First-principles data

Crystal  Symmetry  Theory  Result
PbCoRuO₆  #149  r2SCAN+U  sizes of spin moments (with spin-orbit coupling, Ru) 1.46 μB; net spin moment (with spin-orbit coupling) 2.94 μB per formula unit
ordered Na₀.₅Li₁.₅NpSe₃  #12  DFT-r2SCAN  sizes of spin moments (with spin-orbit coupling, Np) 2.82 μB
LaFeSn2  P-1  DFT-r2SCAN  sizes of spin moments (with spin-orbit coupling, Fe) 2.58 μB
MnH₂Te₂  #12  r2SCAN+rVV10  sizes of spin moments (with spin-orbit coupling, Mn) 3.54 μB; sizes of spin moments (with spin-orbit coupling, Te) 0.18 μB; net spin moment (with spin-orbit coupling) 3.09 μB per formula unit